First-principles data

second transition state (TS2) of Ta–N bond cleavage by H₃PO₄ in water, TaO(OH)₂–NHTaO(OH)₂ cluster model of the oxidised tantalum nitride surface, 3 further explicit waters, etchant at 1 mol/L, a path on which the metal first binds the new group; at this point: Ta-O forms
functional: B3LYP-D4/C-PCM
distance between the central Ta and the leaving N: 2.151 Å
magnitude of the imaginary vibrational frequency: 85 cm⁻¹
tantalum–oxygen separation along the forming bond: 2.914 Å
bond angle between the attacking and departing groups: 90 degrees

the transition state of the gas-phase ligand exchange Ta(N(CH3)2)5 + SiH2Cl2 → TaH(N(CH3)2)4 + SiHCl2N(CH3)2, singlet path, step 1 of 2
functional: ωB97X-D3(BJ)
Ta-N bond length (bond that breaks during the reaction): 2.09 Å
Mayer bond order of the Ta–N bond broken in the reaction: 0.94
Si-H bond length (bond that breaks during the reaction): 1.48 Å
Mayer bond order of the Si–H bond broken in the reaction: 0.81
Ta-H internuclear distance for the bond formed in going from reactants to products: 2.39 Å
Ta-H Mayer bond order (bond formed by the reaction): 0.10

first intermediate in the aqueous cleavage of the Ta-N bond of TaO(OH)2-NHTaO(OH)2 (a cluster model of the oxidised surface of a nitride of Ta) by HF2⁻, 3 further explicit waters, etchant at 1 mol/L, a path on which the metal first binds the new group; at this point: with the bond whole and a new group other than water on the metal
functional: B3LYP-D4/C-PCM
distance between the central Ta and the leaving N: 2.260 Å
Ta–F bond distance (new bond): 2.008 Å
angle between the newly formed bond and the leaving-group bond: 78 degrees